Q: What does r2SCAN's bands fitted to HSE06's (with spin-orbit coupling) give for LaInI4 (No. 12)?
A: The band gap used in the calculation (HSE06 with spin-orbit coupling) is 1.99 eV.

Task: estimate the r2SCAN's bands fitted to HSE06's (with spin-orbit coupling) result for Ac2O2Te (No. 139) (temperature: 300, bands: hse06, carriers: holes, doping: 19).
Answer: band gap used in the calculation (HSE06 with spin-orbit coupling) 2.63 eV